Q: What does HSE06-D3(BJ)//r²SCAN+rVV10 give for the reaction SiH2Cl2(g) → SiHCl2* + H* (dissociative adsorption) at the two atoms of one dimer (bare Si and bare Si) on clean 2×1-reconstructed Si(001) surface with one P atom at the nearest like surface site to which the reaction site is not bonded (2.36 nm² cell) (remark: r2SCAN+rVV10 missed its lab check on barriers)?
A: The ΔE‡ (from the adsorbed state) is 0.27 eV, the transition-state energy relative to the separated reactants is -0.37 eV, the barrier for the reverse reaction is 2.19 eV and the maximum uphill energy along the reaction pathway, from any state to any later one is 0.27 eV.

Task: estimate the HSE06-D3(BJ)//r²SCAN+rVV10 result for the reaction AcOH → OAc* + H* (by O-H scission, opening one of the surface's Si-Si bonds; AcOH = acetic acid) on silicon (100) surface, 2×1 dimer reconstruction, with one hydrogen atom on each dimer atom (1.18 nm² cell) (remark: r2SCAN+rVV10 missed its lab check on barriers).
Answer: barrier height measured from the adsorbed state 1.47 eV and transition-state energy relative to the separated reactants 1.10 eV

Task: estimate the HSE06-D3(BJ)//r²SCAN+rVV10 with a CCSD(T) cluster correction result for the reaction BCl3 → BCl2* + Cl* (dissociative adsorption) on (0001)-oriented SiO2 in the α-quartz phase with an uncovered, siloxane-bridged surface (1.44 nm² cell) (remark: r2SCAN+rVV10 missed its lab check on barriers; may be largely strain).
Answer: intrinsic activation energy (adsorbed state to transition state) 3.55 eV, transition-state energy relative to the separated reactants 3.15 eV, activation energy of the backward reaction 0.44 eV and maximum cumulative rise in energy from any state to a later one on the reaction profile, net of any dips 3.55 eV

Q: What does ωB97M-V//r²SCAN+rVV10 give for the reaction O-GaMe2* + H2O → O-GaMe(OH)* + CH4 (co-reactant's ligand exchange; following O-H* + GaMe3 → O-GaMe2* + CH4; the grafted Ga is bonded to one O and one OH of the surface) on hydroxylated bixbyite In2O3(111), with 3.4 bridging OH per nm² (1.78 nm² cell) (remark: r2SCAN+rVV10 missed its lab check on barriers; the barrier may be largely the molecule's release from another site)?
A: The ΔE‡ (from the adsorbed state) is 1.40 eV, the transition-state energy relative to the separated reactants is 0.32 eV, the activation energy of the reverse reaction starting from an intermediate is 1.07 eV and the overall reaction barrier, maximum energy rise from any state to a subsequent state, including product desorption is 1.51 eV.